Simulation summary

alpha-Al2O3 in R-3c, C on Al's site next to a vacancy of O, charge 0, spin 1/2, about C1 symmetry, nucleus: Al with 6 O at 1.81 to 2.03 Å, 2.4 Å from the atom with the most spin by DD-PBE0 on HSE06 geometries (remark: this charge is never the stable one; the isotropic part lacks core polarization) => isotropic ²⁷Al hyperfine coupling a 18.1 MHz, axial ²⁷Al hyperfine coupling b (A∥ = a + 2b) 1.19 MHz